First-principles data

We ran DFT-r2SCAN on Zr6RuBi2 [P-62m] and found that its theoretical density is 8.71 g/cm³, its ΔE vs. competing phases is -5 meV/atom, its cohesive energy is 5.45 eV per atom and its electronic density of states at the Fermi level N(EF) is 0.90 per eV per atom. When YHg [Pm-3m] is calculated with revTPSS, the theoretical density is 9.61 g/cm³ and the electronic density of states at the Fermi level N(EF) is 1.05 per eV per atom. In experiments on BeAl2O4 (Pnma), the density is 3.65 g/cm³ (orthorhombic, 298 K). When beryllium aluminate (BeAl2O4) [Pnma] is calculated with DFT-r2SCAN, the theoretical density is 3.71 g/cm³, the ΔE vs. competing phases is -16 meV/atom and the cohesive energy is 6.42 eV per atom. When Sc3IrO [Cmcm] is calculated with DFT-r2SCAN, the theoretical density is 7.07 g/cm³, the ΔE vs. competing phases is 40 meV/atom, the cohesive energy is 6.19 eV per atom and the electronic density of states at the Fermi level N(EF) is 0.68 per eV per atom. We ran r²SCAN+rVV10 on HoNi2Ge2 [I4/mmm] and found that its theoretical density is 9.14 g/cm³, its ΔE vs. competing phases is -42 meV/atom and its electronic density of states at the Fermi level N(EF) is 0.60 per eV per atom. We ran DFT-HSE06 on neodymium oxytelluride (Nd2O2Te) [I4/mmm] and found that its theoretical density is 7.01 g/cm³ and its ΔE vs. competing phases is -167 meV/atom. When Sr2CeO4 [Pbam] is calculated with DFT-r2SCAN, the theoretical density is 5.51 g/cm³, the ΔE vs. competing phases is -36 meV/atom and the cohesive energy is 6.04 eV per atom. We ran DFT-r2SCAN on Zr2Nb2Rh [I4/mmm] and found that its theoretical density is 8.38 g/cm³, its ΔE vs. competing phases is -9 meV/atom, its cohesive energy is 6.28 eV per atom and its electronic density of states at the Fermi level N(EF) is 0.97 per eV per atom. Experiment gives NaBeAs (P63/mmc) a density of 3.16 g/cm³ (Ni2In type, directly measured density). When NaBeAs [P6_3/mmc] is calculated with DFT-r2SCAN, the theoretical density is 3.17 g/cm³, the ΔE vs. competing phases is -112 meV/atom and the cohesive energy is 3.12 eV per atom. When ordered Mg0.6Hg0.4Se [I-4m2] is calculated with r²SCAN+rVV10, the theoretical density is 5.31 g/cm³, the ΔE vs. competing phases is 29 meV/atom and the cohesive energy is 2.99 eV per atom. When Zr3S4 [Cmmm] is calculated with DFT-r2SCAN, the theoretical density is 4.83 g/cm³, the ΔE vs. competing phases is 54 meV/atom, the cohesive energy is 5.92 eV per atom and the electronic density of states at the Fermi level N(EF) is 0.48 per eV per atom. We ran DFT-r2SCAN on MgSiAsP [Cc] and found that its theoretical density is 2.98 g/cm³, its ΔE vs. competing phases is 2 meV/atom and its cohesive energy is 3.63 eV per atom.